| compound | system | theory | remark | result |
|---|---|---|---|---|
| the reaction MoCp2Cl2* + Si(CH3)3* → MoCp2Cl* + SiCl(CH3)3* on Mo(110) | - | r2SCAN+rVV10//rev-vdW-DF2 | this method puts whole depositions too far uphill | reaction energy relative to isolated adsorbed species, without coadsorbate interactions -1.65 eV |
| reaction Ru(C6H6)(chd)* → Ru(cyclo[CH2CHCHCHCHCH])(C6H6)* + H* on Al-terminated RuAl(100) | chd: 1,3-cyclohexadiene | r2SCAN+rVV10//rev-vdW-DF2 | this method puts whole depositions too far uphill | reaction energy relative to isolated adsorbed species, without coadsorbate interactions -0.70 eV |
| amorphous HfO2 with 6.7 OH per nm² | reaction Ru(tmm)(CO)3 → Ru(tmm)(CO)2* + CO (Ru(tmm)(CO)3 = tricarbonyl(trimethylenemethane)ruthenium) at a full inhibitor layer of butylphosphonic acid (bound by BuPO3H2 + OH* → PC4H10O3* + H2O; 3.3 per nm²), less one molecule per cell,, 1.19 nm² cell | ωB97M-V//r2SCAN+rVV10 | not checked against measurements; one patch of a glass that a learned potential made | final-state energy with products adsorbed, relative to reactants at infinite separation 0.67 eV; reaction energy including product desorption, relative to the separated reactants 0.82 eV |
| CHCHCHCHCHCHCCH* + O* → CHCHCHCHCHCHCC* + OH* on Cu(111) | - | r2SCAN+rVV10//rev-vdW-DF2 | not checked against measurements | reaction energy relative to isolated adsorbed species, without coadsorbate interactions -0.37 eV |
| CCO(ads) → C2(ads) + O(ads) on the Ru(0001) surface | - | RPBE//rev-vdW-DF2 | not checked against measurements | reaction energy relative to isolated adsorbed species, without coadsorbate interactions 0.30 eV |
| amorphous Si3N4 with 4.3 NH2 and 4.3 NH per nm² | reaction N-H* + BCl3 → N-BCl2* + HCl, 1.16 nm² cell | r2SCAN+rVV10 | not checked against measurements; its edge-sharing tetrahedra may be unusually reactive; one patch of a glass that a learned potential made; the slab has a lower form | reaction energy including product desorption, relative to the separated reactants -0.54 eV |
| LaF3(0001) | ligand transfer F* + Al(CH3)3 → CH3* + AlF(CH3)2, which hands CH3 to a top La atom (originally bonded to 9 F), 1.33 nm² cell | ωB97M-V//r2SCAN+rVV10 | not checked against measurements; the ligand ends on another atom | reaction energy at infinite separation of both reactants and products 0.87 eV; E<sub>des</sub>(product) 1.14 eV |
| amorphous SiO<sub>2</sub> film surface with an areal OH density of 4.1/nm² | reaction O-H* + SiCl4 → O-SiCl3* + HCl, in-plane cell area 1.45 nm² | optB88-vdW//r2SCAN+rVV10 | not checked against measurements; one patch of a glass that a learned potential made; the slab has a lower form | final-state energy with products adsorbed, relative to reactants at infinite separation -0.75 eV; reaction energy including product desorption, relative to the separated reactants -0.38 eV; energy of desorption of the volatile product 0.37 eV |
| model native oxide of Cu: Cu<sub>2</sub>O(100), bridging OH coverage 5.6 per nm² | reaction O-H* + AlMe2(OiPr) → O-AlMe(OiPr)* + CH4 (AlMe2(OiPr) = isopropoxodimethylaluminium), in-plane cell area 1.43 nm² | optB88-vdW//r2SCAN+rVV10 | not checked against measurements | final-state energy with products adsorbed, relative to reactants at infinite separation -2.48 eV; reaction energy including product desorption, relative to the separated reactants -2.20 eV; reaction energy from the separated reactants to the separated products, with the surface annealed -2.47 eV; energy of desorption of the volatile product 0.28 eV |
| the reaction cyclo[CH(SiI)CHCHCHCH]* → (Cp)* + SiI* on Si-terminated PtSi(011) (axes b < a < c) | - | RPBE//rev-vdW-DF2 | not checked against measurements | reaction energy relative to isolated adsorbed species, without coadsorbate interactions 0.20 eV |
| HfHN(ads) → HfH(ads) + N(ads) on HfN(100) (Hf/N termination) | - | optB88-vdW//rev-vdW-DF2 | this method puts whole depositions too far uphill; the program warned about an electronic state | reaction energy relative to isolated adsorbed species, without coadsorbate interactions 2.80 eV |
| reaction IrCp(CO)* → Ir(Cp)* + CO* on Ir(211) | - | r2SCAN+rVV10//rev-vdW-DF2 | this method puts whole depositions too far uphill | reaction energy relative to isolated adsorbed species, without coadsorbate interactions -0.42 eV |